First-principles data

Crystal  Symmetry  System  Theory  Remark  Energy relative to the R3m ordering [meV atom⁻¹]
B2NP  No. 115  Pm chemical order, 67% hetero-pairs  PET-MAD-S 1.6 (machine-learned potential)  -  -10.33
Sr2SeSO2  Pm  -  DFT-PBEsol  doubtful: the cells may differ in a second way, such as a distortion that only some of them made, so their differences needn't come from the stated change  -28.39
PbSnSTe  No. 10  -  MACE-MPA-0 (machine-learned potential)  -  5.518
ordered GaP0.5As0.5  No. 216  -  PET-OMat-S (machine-learned potential)  -  0.070
Al2NP  R3m  Pm order with 50% unlike pairs  PET-OMat-S (machine-learned potential)  -  -0.530
TiSiC2  No. 6  Pm chemical order, 67% hetero-pairs  DFT-PBEsol  -  48.83